When a surface Zr atom (bonded to 6 O, and to N of the adsorbate; 0.8 Å below the adsorbate-free surface's top heavy atom; one of 2 alike) beside intact adsorbed SiH2(NHtBu)2 on clean monoclinic ZrO₂(1̄11) surface (coverage 0.75 per nm²) is calculated with HSE06 ΔSCF on r²SCAN+rVV10 geometries (remark: its lab check passed, but had no case like this; less sure for a transition metal in a compound), the XPS chemical shift of Zr 3d5/2 from the substrate component is -0.06 eV.